compound  symmetry  case  theory  remark  result  experimental value
ScPb₂SbO₆  Imm2  biaxial ε_∥ = -0.8%, (100) plane  AM05  -  hole effective mass m_h* harmonically averaged over directions 0.696 mₑ  -
PbTi₂SnO₆  P4/mmm  -  DFT-PBE  doubtful  electron effective mass m* 0.69 mₑ  -
GaSc₇N₈  Pmm2  -  DFT-PBEsol  -  electron effective mass m* 1.85 mₑ  -
θ-alumina  -  biaxial ε_∥ = +2%, (001) plane  HSE06@PBE  -  calculated lowest direct band-gap energy E_dir 6.402 eV  unstrained Al2O3 (α, R-3c): band gap = 8.7 eV (single crystal)